Computed values

Within DFT-HSE06, CoPt2Al4 [R-3m, #166] (+1.2% biaxial strain in the (0001) plane) is found to have a theoretical band gap of 0.00 eV.

Pt6AgSb [Fm-3m, #225] was studied in SG4, where its theoretical band gap equals 0.00 eV.

Ba3SiS4O [R3m, #160] was studied in MN12-SX, where its theoretical band gap equals 3.56 eV.

CaTaIr [P4/nmm] (on the lattice of CaHfIr) was studied in DFT (LDA), where its theoretical band gap equals 0.00 eV.

Within TASK, ordered Ga0.5Al0.5P0.5Sb0.5 [Pmc21, #26] (on the lattice of GaAlAsSb) is found to have a theoretical band gap of 0.97 eV.

ordered Ta0.2Nb0.8 [P-1, #2] was studied in PBEsol+DMFT, where its theoretical band gap equals 0.00 eV.

ZnPdAu6 [I4/mmm] (on the lattice of CdPdAu6) was studied in MS0, where its theoretical band gap equals 0.00 eV.

Within DFT-HSE06, Sc2YN3 [Cmcm] is found to have a theoretical band gap of 0.95 eV.

ordered W0.5Mo0.5Ge0.5Si1.5 [Amm2, #38] was studied in TM, where its theoretical band gap equals 0.00 eV.

Within DFT (LDA), Rb2SnBrI3 [Immm, #71] (on the lattice of Cs2SnBrI3) is found to have a theoretical band gap of 0.99 eV.

NiAl2 [P21/m, #11] was studied in PBEsol+DMFT, where its theoretical band gap equals 0.00 eV.

BeZnS2 [P-4m2, #115] was studied in DFT-HSE06, where its theoretical band gap equals 4.13 eV.